DFT results

* single W adatom on bare WC(0001), ending in W: r²SCAN+rVV10 nearest W neighbor distance in the transition-state geometry of the most favorable hop 2.43 Å, saddle-point height over the outermost atom of the clean surface, lowest-energy hopping path 1.90 Å, net Bader charge at the saddle point of the lowest-energy hopping path -0.27 e, absolute value of the Hirshfeld-projected spin moment on the adatom, easiest-hop TS 0.00 Bohr magnetons
* a single Os adatom on W(100): r²SCAN+rVV10 (remark: the slab's magnetism may be an artefact) nearest W neighbor distance in the transition-state geometry of the most favorable hop 2.36 Å, saddle-point height over the outermost atom of the clean surface, lowest-energy hopping path 1.90 Å, net Bader charge at the saddle point of the lowest-energy hopping path -0.73 e, absolute value of the Hirshfeld-projected spin moment on the adatom, easiest-hop TS 0.79 Bohr magnetons